Calculated properties

system of one Br atom and an unsupported 1H-WS₂ monolayer with one vacant S site in its upper face
functional: RPBE-D3(0) on r2SCAN+rVV10 geometries
remark: barely checked against measurements
deepest-site energy referenced to an adatom on the defect-free sheet: -1.26 eV